1. orthorhombic K2LiSb in Cmcm, neutral K-site vacancy (V(K)), 32-atom cell: optPBE-vdW (remark: doubtful: the moment doesn't fit the electron count, so bands are partly filled on this k-mesh) net magnetic moment of the simulation cell (spin only) 0.748 Bohr magnetons, highest spin moment of any atom 0.090 Bohr magnetons
2. hexagonal ordered Ti5Ge1.5Si1.5 in P-62m: HISS DOS within ~0.4 eV of EF 0.387 states/eV per atom
3. Zn3Se2Te in P3m1: DSH calculated largest spacing between adjacent energy levels near the Fermi level 1.856 eV, calculated electronic gap between occupied and empty levels 1.856 eV
4. RbCeSe2 in R-3m, (11-20) surface, 4.3 Å film: r2SCAN+SOC magnetic moment per atom 0.25 Bohr magnetons per atom